Computed values

Formula & Symmetry & System & Functional & Result \\
\hline
Ru4Sc5Y & #123 & - & DFT (r2SCAN) & bare plasma frequency ωpl 4.32 eV; root mean square (RMS) electron velocity on the Fermi surface 4.33 ×10⁵ m/s; ρ0 × λ 12.4 ×10⁻¹⁶ Ω m²; minimum plasma energy ħω_p 4.15 eV; maximum plasma energy ħω_p 4.40 eV; resistivity scaling figure of merit ρλ for the best axis 12.1 ×10⁻¹⁶ Ω m² \\
Ir3Sc & #139 & - & DFT (r2SCAN) & n(Sc 3d) per atom summed over filled states 1.9; EF-referenced center of mass of the occupied Sc 3d partial DOS -2.92 eV; n(Ir 5d) per atom summed over filled states 7.9; EF-referenced center of mass of the occupied Ir 5d partial DOS -3.06 eV \\
CFeHf & #189 & - & DFT (r2SCAN) & elastic constant C11 388 GPa; elastic constant C12 133 GPa; elastic constant C13 134 GPa; elastic constant C33 466 GPa; elastic constant C44 171 GPa \\
LaN3Ta & #14 & - & DFT (r2SCAN) & electron effective mass along [010] 0.41 mₑ; effective mass of conduction electrons along a direction inclined 3° to the reciprocal lattice vector a* 1.2 mₑ; effective mass mn* for electrons 3° away from the c axis 12 mₑ \\
Co2Pt2V & #63 & - & DFT (r2SCAN) & resistivity–mean free path product along the worst axis 26.9 ×10⁻¹⁶ Ω m²; transport spin polarisation -4 % \\
CdO8RbS2 & #147 & - & DFT (r2SCAN) & mean Rb Bader volume 26.6 Å³; mean Cd Bader volume 13.9 Å³; mean S Bader volume 3.6 Å³; mean O Bader volume 16.5 Å³ \\
NbWMo & P3m1 & - & DFT (r2SCAN) & interband ε2 at 3 eV 21; interband ε2 at 5 eV 25 \\
AgAu4Ge3Sr2 & #115 & - & DFT (r2SCAN) & volume per atom 21.8 Å^3/atom \\
Cl2HNp & #194 & - & hybrid DFT (HSE06) & computed bandgap energy 3.47 eV \\
Sr2CoFeO6 & Cmmm & - & r2SCAN+U & magnetic moment at the Co site 2.49 μB; magnetic moment at the Fe site 3.35 μB \\
Ni2Pt4Rh3 & #12 & - & DFT (r2SCAN) & formation energy from the elements -0.05 eV per atom \\
NbNiP2 & #62 & - & DFT (r2SCAN) & elastic constant C11 286 GPa; elastic constant C12 110 GPa; elastic constant C13 118 GPa; elastic constant C22 371 GPa; elastic constant C23 130 GPa; elastic constant C33 293 GPa \\
Ag4Ba2Sn5 & #71 & tin-119 Mössbauer spectra & DFT (r2SCAN) & ⟨δ⟩ relative to CaSnO3 or SnO2 2.27 mm/s \\
CaCu3Ga2Ru2O12 & C2/m & - & DFT (r2SCAN) & bulk modulus 215 GPa \\
Pd4BBi & C2/c & - & hybrid DFT (HSE06) & computed bandgap energy 0.00 eV \\
AuCa2Pt3Zn4 & #115 & - & DFT (r2SCAN) & volume per atom 18.6 Å^3/atom \\